{"formula": "NaInSn2", "sg": "P212121", "case": "pair: In Sn", "xc": "PET-MAD, in a cluster expansion on structures that the potential relaxed and DFT didn't", "order–disorder transition temperature from an MLIP-based cluster expansion [K]": 370, "temperature of complete disorder from a cluster expansion fitted to a machine-learned potential [K]": 840, "fraction of antisite defects at 1000 K (ML potential cluster expansion) [%]": 62.4, "chemical ordering energy from a cluster expansion fitted to a machine-learning potential [meV atom⁻¹]": 31}
{"formula": "Rb24Pb7BiF48", "sg": "P1", "xc": "r2SCAN", "shear elastic modulus [GPa]": 9, "modulus of elasticity [GPa]": 24}
{"formula": "(10-1) eta2-CuAl surface", "xc": "PBEsol", "electron work function [eV]": 4.42}
{"formula": "(001) AgHg2InSe4 surface", "sg": "Cm", "xc": "r2SCAN+rVV10", "surface energy γ [J/m2]": 0.37}
{"formula": "Ca2Pd2Ga", "sg": "C2/c", "xc": "r2SCAN", "bulk modulus B [GPa]": 68}
{"formula": "Ba2Sb2O7", "sg": "Cmcm", "xc": "r2SCAN", "shear elastic modulus [GPa]": 55, "modulus of elasticity [GPa]": 142}
{"formula": "ordered BaMg0.125Zn0.875AsF", "sg": "I-4m2", "xc": "r2SCANh", "theoretical band gap [eV]": 1.34}
{"formula": "(010) CdAlSbS surface", "sg": "Pca21", "xc": "r2SCAN", "ionization potential [eV]": 5.09}
{"formula": "Zr2TaC2", "sg": "C2/c", "case": "dilute solid solution of copper", "xc": "r2SCAN", "copper heat of solution [eV]": 2.54, "dissolution energy of copper at saturation [eV]": 2.70, "change in supercell volume due to one Cu atom [Å3]": 9.3, "change in heat of solution ΔH_sol on going from the elemental reference to saturation [eV]": 0.16}
{"formula": "ThGeSe", "sg": "I4/mmm", "xc": "r2SCAN", "E_f [eV atom⁻¹]": -1.45}
{"formula": "Zr2TiRh3", "sg": "P4/mmm", "xc": "r2SCAN", "net magnetic moment μ [μ_B/atom]": 0.00}
{"formula": "Y5Mo2O12", "sg": "C2", "xc": "r2SCAN+U+rVV10", "maximum magnetic moment on an individual atom [μB]": 0.68, "J_s [T]": 0.05, "FM stabilisation energy against the most favourable competing order [meV per magnetic atom]": 107}
{"formula": "HgCd2S3", "sg": "Cc", "case": "Na_Hg", "xc": "the study of a defect (r2SCAN+rVV10, against HSE06's band edges)", "ΔE_f of the defect at midgap under optimal growth conditions for its formation [eV]": 0.69}
{"formula": "(111) L12 HfIr3 surface", "xc": "r2SCAN", "CO adsorption energy (r2SCAN) [eV]": -2.47}
{"formula": "Ge2Te3", "sg": "P-31c", "xc": "r2SCAN+rVV10", "theoretical band gap [eV]": 0.72}
{"formula": "(201) TiV2O6 surface", "sg": "Cm", "xc": "r2SCAN+U+rVV10", "surface energy γ [J/m2]": 0.88}